Computed values

formula  case  theory  remark  result
Zn2SnO4 (P4122), with 12.5% of Zn replaced by Ti (3.1 × 10^21 cm^-3)  ordered neutral dopants, site CN = 6 (O neighbors), undoped-host lattice (r2SCAN), w/o SOC  LAK on r²SCAN geometries  not checked against measurements; dopant states pin the Fermi level, so the carrier count is an estimate; the valence band edge is ill-defined  doping-induced shift of the lowest level of the split valence band edge (majority spin) -0.140 eV; spectral wt. (lowest VB-edge sublevel, maj. spin) 47 %; ΔE on doping, 2nd-lowest split VBM level (majority spin) 0.046 eV; spectral weight of the second-lowest majority-spin level derived from the valence-band edge 26 %
α-quartz germania  Ge-site Y (YGe), charge +2, spin 3/2, about C1 symmetry, nucleus: O with 1 Ge at 1.83 Å and 1 Y at 2.27 Å, 2.92 Å from the atom with the most spin  HSE06  a lower, rearranged state exists; a state with opposed spins is lower; the ground state is unsure  smallest-magnitude principal value of the ¹⁷O hyperfine tensor 28.5 MHz; intermediate-magnitude principal value of the ¹⁷O hyperfine tensor 29.4 MHz; ¹⁷O principal hyperfine coupling constant (largest in magnitude) -101 MHz; core-polarization contribution to the ¹⁷O isotropic hyperfine coupling constant 36.9 MHz
the aqueous half-reaction [WOF(OH)2(H2O)2] + e⁻ ⇌ [WF(OH)4(H2O)]⁻  -  r²SCAN-D4/SMD//B3LYP-D4 with 12 explicit outer waters  the method's mean absolute error on like measurements is 0.30 V  standard reduction potential E° versus the standard hydrogen electrode -1.41 V
hydroxyl-terminated monoclinic HfO2(-111) with 2.3 terminal and 2.3 bridged OH per nm²  band of the bend of OH bonded to two Hf (the 3rd highest in wavenumber of 3 such; one mode per cell) at the reacting site after the step O-H* + HfCl4 → O-HfCl3* + HCl, computational cell 1.3 nm² in area  PBEsol  not checked against measurements; the product may have lower forms  IR intensity per cell with the field normal to the surface 67 km/mol